Within r²SCAN+rVV10, a surface O atom (bonded to 3 Hf, and to Zr of the adsorbate; 1.1 Å below the adsorbate-free surface's top heavy atom) beside the adsorbed product of the step O-H* + ZrCp(NMe2)3 → O-Zr(C5H5)(NMe2)2* + HNMe2 on surface-hydroxylated m-HfO$_{2}$($\bar{1}$11) (2.3 OH_t and 2.3 OH_br per nm²) (coverage 0.76 per nm²) (remark: the product may have lower forms) is found to have a shortest O–Hf bond length of 2.20 Å, a longest O–Hf bond length of 2.29 Å and a distance from surface O to the bonded Zr atom of the adsorbate of 2.23 Å.

The reaction O-H* + Pd(acac)2 → O-Pd(acac)* + Hacac (first ligand exchange) on OH-terminated α-cristobalite SiO$_{2}$(101) with 4.9 OH nm⁻² as single silanols (1.63 nm² cell) was studied in HSE06-D3(BJ)//r²SCAN+rVV10, where its calculated HOMO–LUMO gap of the thin slab before reaction (including surface states) equals 7.75 eV, its vacuum-aligned highest occupied eigenvalue of the initial slab equals -9.20 eV, its vacuum-aligned lowest empty level of the slab before the surface reaction equals -1.44 eV, its calculated electronic gap of the thin slab model with its surface states in the TS structure equals 3.34 eV, its calculated electronic gap of the thin slab model with its surface states following the reaction and release of any volatile product equals 3.01 eV and its E$_{HOMO}$ − E$_{vac}$ of the slab after the reaction step with any gaseous product removed equals -6.54 eV.

Within rev-vdW-DF2//r²SCAN+rVV10, the reaction 1/2 O2(g) → O(surface) on GaAs(110) + 13.3 O/nm² (adsorbed on the bare surface) (1.35 nm² cell) (remark: r2SCAN+rVV10 missed its lab check on metals; a rebuilt layer, which a real surface needn't reach) is found to have an avg. reaction energy, zero to current coverage of -2.45 eV and a mean ΔE$_{rxn}$ from 8.9 nm⁻² up to this coverage of -2.40 eV.

Within r²SCAN+rVV10, the reaction S-S + HCl → S-Cl + H-S of one molecule with one S-S bond in GeS$_{2}$ with an amorphous structure (at one 2.06 Å bond picked for a low product, with the attacked S bonded to 1 S and 1 Ge, and the leaving S to 1 S and 1 Ge at an angle of 114° to the bond) (remark: this method missed its lab check on reaction energies; a learned potential made the glass) is found to have an energy of the product minus that of the free molecule plus the empty glass of -0.28 eV.